[r²SCAN] In3AlNP3 in #8, under +3.6% shear between [001] and [010]: average nearest-neighbor distance = 2.290 Å, minimum first-shell coordination distance d_min of Al = 2.058 Å, maximum first-shell Al–neighbour separation r_max = 2.464 Å